{"compound": "cubic Xe", "space_group": "#229", "method": "SCAN+rVV10", "average volume per atom [Å³ per atom]": 58.3}
{"compound": "rhombohedral TiSnTaS6", "space_group": "#146", "system": "under biaxial strain of +0.8% in the (0001) plane", "method": "rVV10", "average volume per atom [Å³ per atom]": 22.2}
{"compound": "monoclinic Cu2CaSiSSe3", "space_group": "#8", "method": "TPSS", "remark": "doubtful: it includes the strain energy of another functional's geometry", "formation energy [eV atom⁻¹]": -0.71}
{"compound": "Ag2Cu7", "space_group": "Immm", "method": "EAM (force field)", "bulk modulus [GPa]": 120}